DFT results

Q: What does RPBE give for Sn_5 cluster adsorbed on Ag(111) (adsorbed without reacting with the surface) (remark: the same calculation in r2SCAN+rVV10 missed its lab check)?
A: The flat-lying to heaped or upright conversion energy is 0.51 eV.